Calculated properties

r²SCAN predicts that EuZn7Ni8(CN)32 in P-42m has a density of 2.17 g cm⁻³, a signed distance to the hull of all other phases (positive above) of 257 meV atom⁻¹ and a cohesive energy of the solid of 5.44 eV/atom.